FeGa (Pm-3m) / DFT-LDA / net spin moment: 0.35 μB per atom
Ta2Si3C5 (I-4m2) / DFT-LDA (remark: doubtful: it includes the strain energy of another functional's geometry) / formation energy: 0.14 eV atom⁻¹
W₄S₇Se (P3m1) / DFT-LDA / calculated largest energy gap near the Fermi level: 0.786 eV / calculated gap between the highest occupied and lowest unoccupied levels: 0.786 eV
CrReO₄ (P4̄3m), In on the Cr site, 1 in 8 / GGA-PBEsol / a-axis length: 4.381 angstrom / doped-site bond distance d_avg, averaged over the 4 nearest neighbours: 2.360 angstrom / atomic volume change ΔΩ/Ω0: 4.362 %